## stepped (000-1) surface of 4H-SiC (bilayer step height), all other surface sites capped by H, reaction SiH2Cl2(g) → SiH2Cl* + Cl* (dissociative adsorption) at two neighbouring atoms of a step's edge (bare Si and bare Si), periodic surface cell, 2.62 nm²
HSE06-D3(BJ)//r2SCAN+rVV10 results
remark: not checked against measurements; a structure isn't fully relaxed; its electronic state is in doubt
reaction energy relative to the separated reactants: -3.59 eV

## (CH3)3CN(ads) → CH3C(CH2)(CH3)N(ads) + H(ads) on Si-terminated TaSi2(10-12)
r2SCAN+rVV10//rev-vdW-DF2 results
remark: not checked against measurements
reaction energy for separately adsorbed reactants and products: -0.49 eV

## fragmentation of adsorbed AlH2(CH3) into AlH2 and CH3 adspecies on Al-terminated RuAl(100)
RPBE//rev-vdW-DF2 results
remark: this method puts whole depositions too far uphill
reaction energy for separately adsorbed reactants and products: 0.42 eV

## Si(111) capped by a monolayer of H, one on each topmost Si, etch step (*Si)2SiF2 + F2(g) → (*Si)SiF3 + *SiF (F2 breaking the Si-Si back bond; once the site has reacted with 1 HF), 1.15 nm^2 surface supercell
rev-vdW-DF2//r2SCAN+rVV10 results
remark: not checked against measurements
energy change of reaction from isolated reactants to product, best site found: -7.15 eV

## H atom transfer from adsorbed CH3CHCHC(CH3)O to the Al-terminated θ-CuAl2(001) surface, leaving CH3CCHC(CH3)O*
RPBE//rev-vdW-DF2 results
remark: not checked against measurements
reaction energy for separately adsorbed reactants and products: 0.28 eV

## non-crystalline HfO2 with 6.7 surface OH groups per square nanometer, reaction HfI4 → HfI4* (between the inhibitors) at a full inhibitor layer of (dimethylamino)trimethylsilane (bound by SiMe3(NMe2) + H* → SiC3H9* + C2H7N; 2.5 per nm²), less one molecule per cell,, simulation cell cross-section 1.19 nm²
optB88-vdW//r2SCAN+rVV10 results
remark: not checked against measurements; one patch of a glass that a learned potential made
reaction energy with the products still adsorbed, referenced to the separated reactants: -1.93 eV

## non-crystalline Ta2O5 with 4.7 surface OH groups per square nanometer, reaction [C2H5O]* + MoO2Cl2 → Cl* + [C2H5O]MoO2Cl at a full inhibitor layer of ethanol (bound by EtOH + OH* → C2H5O* + H2O; 4.7 per nm²), less one molecule per cell,, simulation cell cross-section 1.27 nm²
HSE06-D3(BJ)//r2SCAN+rVV10 results
remark: not checked against measurements; one patch of a glass that a learned potential made; the slab has a lower form
reaction energy from the separated reactants to the separated products: 0.15 eV

## dissociation of adsorbed BCl2 into adsorbed BCl and Cl on Ni(111)
optB88-vdW//rev-vdW-DF2 results
remark: not checked against measurements
reaction energy for separately adsorbed reactants and products: -0.93 eV

## non-crystalline SiO2 with 4.1 surface OH groups per square nanometer, reaction O-H* + Ru(EtCp)(dmpd) → O-Ru(EtCp)* + Hdmpd (Ru(EtCp)(dmpd) = (2,4-dimethylpentadienyl)(ethylcyclopentadienyl)ruthenium) at a full inhibitor layer of butylphosphonic acid (bound by BuPO3H2 + OH* → PC4H10O3* + H2O; 3.4 per nm²), less one molecule per cell,, simulation cell cross-section 1.45 nm²
HSE06-D3(BJ)//r2SCAN+rVV10 results
remark: not checked against measurements; one patch of a glass that a learned potential made; the slab has a lower form
reaction energy with the products still adsorbed, referenced to the separated reactants: 0.80 eV
reaction energy from the separated reactants to the separated products: 0.79 eV

## otherwise adsorbate-free Si0.5Ge0.5(001) 2×1 surface, epitaxially strained to Si (−2.0%), reaction SiCl3* → SiCl2* + Cl* (decomposition of an adsorbed fragment; the group's Cl moves to a surface Si atom that is two bonds from its site, and its Si atom bonds to a surface Ge atom that is two bonds from its site) at the two atoms of one dimer (Si-SiCl3 and Si-Cl), periodic surface cell, 2.36 nm²
r2SCAN+rVV10 results
remark: not checked against measurements; one random arrangement of the alloy; the reference surface relaxed to a lower form
ΔE to the best-site product found: -0.49 eV

## bare molybdenum(110), reaction GaMe3 → GaMe2* + Me* (GaMe3 = trimethylgallium) at a full inhibitor layer of (dimethylamino)trimethylsilane (bound by SiMe3(NMe2) → SiC5H14N* + ½ H2; 2.0 per nm²), simulation cell cross-section 1.54 nm²
rev-vdW-DF2//r2SCAN+rVV10 results
remark: not checked against measurements; the inhibitors move aside, over an unknown barrier
reaction energy with the products still adsorbed, referenced to the separated reactants: -1.60 eV

## the reaction Ir(Me-amd)(CO)2* → Ir(CH3NC(CH3)NCH2)(CO)2* + H* on Ir(111), Me-amd: N,N'-dimethylacetamidinate
rev-vdW-DF2 results
remark: this method puts whole depositions too far uphill
reaction energy for separately adsorbed reactants and products: -0.35 eV